compound & space group & functional & mean atomic volume [Å³/atom] \\
\hline
monoclinic Ge4Ir2PdRu & Pm & DFT (PBEsol) & 15 \\